Simulation summary

Hf2S4Se2Sn (space group P3m1, no. 156) / r²SCAN+D3(BJ) / reciprocal of the direction-averaged inverse hole effective mass: 0.341 m_0 / median energy of optical transitions: 5.080 eV
Y3Sc3In2N8 (space group P2/m) / LAK / reciprocal of the direction-averaged inverse hole effective mass: 0.493 m_0